First-principles data

monoclinic ZrO2 [P21/c], Ti on Zr's site next to a vacancy of O, charge +1, spin 1/2, on the O site with 3 Zr at a mean 2.09 Å, about C1 symmetry, nucleus: Ti with 6 O at 1.95 to 2.33 Å, part of the defect and with the most spin; r2SCAN on HSE06 geometries (remark: not checked against measurements); quadrupole coupling eQVzz/h of ⁴⁷Ti: -29.8 MHz
Ta(NtBu)(NEt2)3 adsorbed on bare β-Ga2O3(010), coverage 0.49 per nm², intact; r2SCAN+rVV10 (remark: not checked against measurements; the surface is metastable, as it has a lower form); adsorption energy (negative if bound): -4.09 eV
single Hf atom adsorbed at a close-packed step of Ag(100); r2SCAN+rVV10 (remark: this method missed its lab check on barriers; the adatom is metastable, as it's lower once it enters or rearranges the surface; it may sink or react before it hops); hopping barrier on the upper terrace: 0.728 eV; hopping barrier along the step's foot: 0.442 eV; barrier for descending the step by a hop, from its upper edge: 1.172 eV; Ehrlich-Schwoebel barrier by a hop (descent saddle less terrace saddle): 0.625 eV; barrier for descending the step by exchange, from its upper edge: 0.199 eV; Ehrlich-Schwoebel barrier by exchange (descent saddle less terrace saddle): -0.348 eV
diamond cubic Si [Fd-3m], Au on Si's site next to Se on Si's site, charge +1, spin 1, about C3v symmetry, nucleus: Si with 4 Si at 2.33 to 2.36 Å, 3.74 Å from the atom with the most spin, mean of 3 alike; PBEsol on HSE06 geometries (remark: the ground state is unsure; the isotropic part lacks core polarization); isotropic ²⁹Si hyperfine coupling a: 1.73 MHz; axial ²⁹Si hyperfine coupling b (A∥ = a + 2b): -0.56 MHz
free monolayer of h-BN, one impact of a neutral 25 eV Ne atom, incident along the normal, aimed at a point 0.1 Å from the highest B atom, on a line that passes 0.10 Å from B at the top and 1.38 Å from N at the top, slab at 0 K, depths below the host's highest atom, negative above it; r2SCAN molecular dynamics (remark: one trajectory, not a mean); distance from the projectile to its nearest atom (at 0.8 fs): 3.02 Å; distance from the projectile to its nearest atom (at 5 fs): 2.37 Å; distance from the projectile to its nearest atom (at 9.3 fs): 1.74 Å; distance from the projectile to its nearest atom (at 14.5 fs): 1.11 Å; distance from the projectile to its nearest atom (at 16.4 fs): 1.05 Å; distance from the projectile to its nearest atom (at 34.2 fs): 2.59 Å
TS3, Ge-Si scission of GeH(OH)2-SiH3 (SiGe cluster) by OH⁻ + N(CH3)4⁺, aqueous, 3 further explicit waters, etchant at 1 mol/L, its parts already together, associative path; at this point: H transfer; B3LYP-D4/C-PCM; Ge-Si distance (bond to the leaving group): 4.227 Å; magnitude of the imaginary frequency: 1114 cm-1
fluorinated monoclinic HfO2(001), with 7.6 bridging F per nm², then modified (added HF: 0.9 per nm²), recoil ejection of H from the surface, kick along the outward normal to the H atom, which has 1 H-O bond to the surface and lies 0.04 Å below the highest atom, 1.06 nm² cell at 0 K, one trajectory after a recoil of 5.681 eV; r2SCAN molecular dynamics; magnetic moment within the H's atomic spheres (at 1.79 fs): 0.00 μB; magnetic moment within the H's atomic spheres (at 4.52 fs): 0.25 μB; magnetic moment within the H's atomic spheres (at 9.25 fs): 0.34 μB; magnetic moment within the H's atomic spheres (at 16.17 fs): 0.37 μB
ordered Mg0.5Zn0.5Se [#115], Cd at the Zn position (CdZn), an ordered alloy; DD-RSH-CAM (remark: a charge may not be stable); transition level above valence band (+2/0): 0.07 eV; transition level below conduction band (+2/0): 3.68 eV
amorphous InGaZnO4 with 6.9 OH per nm², band of the Ga-O stretch of OH bonded to Ga (one mode per cell) at the reacting site after the step O-Si(SiCl3)Cl2* + H2O → O-Si(SiCl3)Cl(OH)* + HCl (earlier: Si2Cl6 binds at O-H and loses Cl as HCl; SiCl3 = trichlorosilyl), 1.2 nm² cell; rev-vdW-DF2 (remark: such values missed their lab check in r2SCAN+rVV10; one small patch, and a learned potential made the glass; the product may have lower forms); harmonic wavenumber: 563 cm-1
reaction Ru(PhEt)(chd)* → Ru(chd)* + PhEt* on Ru(10-15) precovered with 11.8 H per nm², 1.69 nm² cell, PhEt: ethylbenzene, chd: 1,3-cyclohexadiene; RPBE//rev-vdW-DF2 (remark: the barrier may be too high, as the path starts above the reactants' lowest state; any barrier to entering the layer is left out); energy of the transition state relative to the gas-phase reactant: 0.02 eV
amorphous In-Ga-Zn oxide (In:Ga:Zn = 1:3:6), Zn atom (bonded to 4 O at 1.92 to 2.06 Å), defect-free, quenched sample 8; r2SCAN with semicore states (remark: such values missed their lab check; a learned potential made the glass); quadrupole coupling C_Q of ⁶⁷Zn: -21.1 MHz
amorphous GaZnO_x (Ga/Zn = 1/1), O atom (neighbours Ga at 1.84 Å (which has 4 O), Ga at 1.86 Å (4 O), Ga at 1.94 Å (3 O); 3.18 Å from the defect) at an O vacancy (charge 0; the missing O was bonded to 2 Ga and 1 Zn; nearest metals Zn at 1.6 Å, Ga at 1.6 Å, Ga at 2.7 Å, Zn at 3.7 Å and Ga at 3.7 Å); r2SCAN with a full core hole (remark: such values missed their lab check; a learned potential made the glass); shift of the onset of the O K-edge absorption (relative to the same atom without the defect): -0.38 eV; shift of the centroid of the O K-edge absorption (relative to the same atom without the defect): 0.02 eV
(101) face of α-cristobalite (SiO2) bearing 4.9 single silanols (≡Si–OH) per square nanometre, reaction O-Sn(tBu)(NMe2)2* + NH3 → O-Sn(tBu)(NH2)(NMe2)* + HNMe2 (co-reactant's ligand exchange; following O-H* + Sn(tBu)(NMe2)3 → O-Sn(tBu)(NMe2)2* + HNMe2; the grafted Sn is bonded to one O of the surface), 1.63 nm² cell; transition-state theory on HSE06-D3(BJ)//r2SCAN+rVV10 (remark: r2SCAN+rVV10 missed its lab check on barriers; a lower path may exist); log10 of the rate constant of crossing the barrier in s⁻¹ (from the adsorbed state, 300 °C): 3.5; log10 of the rate constant of crossing the barrier in s⁻¹ (from the adsorbed state, 400 °C): 4.7
rhombohedral LaAlO3 [R-3c], Er on Al's site, with the pure elements as reservoirs; HSE06 hybrid DFT (remark: the guest's 4f shell is frozen; not checked against measurements); formation energy with Fermi level in mid gap: 1.73 eV; most stable charge with Fermi level in mid gap: 0.00 e; formation energy with Fermi level at valence band top (charge +1): 1.41 eV; formation energy with Fermi level at valence band top (charge 0): 1.73 eV
amorphous InZnO_x (In/Zn = 1/5), Zn atom (bonded to 4 O; 3.43 Å from the defect) at an O vacancy holding one H (charge -1; as H on metal; the missing O was bonded to 2 In and 2 Zn; nearest metals Zn at 1.8 Å, In at 2.3 Å, In at 2.4 Å, Zn at 2.7 Å and Zn at 3.6 Å); r2SCAN meta-GGA (remark: such values missed their lab check; a learned potential made the glass; it may ionize in a larger cell; metals trap two of the electrons, and in HSE06 such forms are almost never as stable as charge +1); quadrupole coupling C_Q of ⁶⁷Zn: 13.9 MHz; field-gradient asymmetry η: 0.29
nickel disilicide [#225], Al on Si's site near Si on Ni's site; r2SCAN meta-GGA (remark: not checked against measurements; the real crystal may never be dilute in its defects); formation energy relative to that of Al on Ni's site: -0.67 eV